Simulation summary

GaAlO3 (#31), (100) surface, d_slab = 10.7 Å
functional: DFT (PBE)
remark: doubtful: it includes the strain energy of another functional's geometry
γ_surf: 1.11 J m-2

InAlAsBi (#160), (11-20) surface, d_slab = 11.2 Å
functional: DFT (PBE)
γ_surf: 0.40 J m-2

body-centered cubic gold, (110) surface, d_slab = 6.9 Å
functional: PBE+D3(BJ)
remark: doubtful: it includes the strain energy of another functional's geometry
γ_surf: 1.37 J m-2
measured: Au (Fm-3m): mean surface energy 1.41 J/m² (near melting point)

MnFe2Co (Imm2), (010) surface, 6.0 Å film
functional: DFT (PBE)
γ_surf: 2.45 J m-2

In2SeS (Pmn21), (100) surface, 4.0 Å film
functional: DFT (PBEsol)
γ_surf: 0.17 J m-2

Cu3Au-type Cu3Pt, (111) surface, d_slab = 6.5 Å
functional: DFT-LDA
remark: doubtful: it includes the strain energy of another functional's geometry
γ_surf: 2.16 J m-2

Mo3CrN4 (#187), (11-20) surface, d_slab = 7.0 Å
functional: r2SCAN meta-GGA
remark: doubtful
γ_surf: 2.47 J m-2

zinc-blende aluminum phosphide, (110) surface, d_slab = 7.8 Å
functional: MS2
remark: doubtful: it includes the strain energy of another functional's geometry
γ_surf: 1.05 J m-2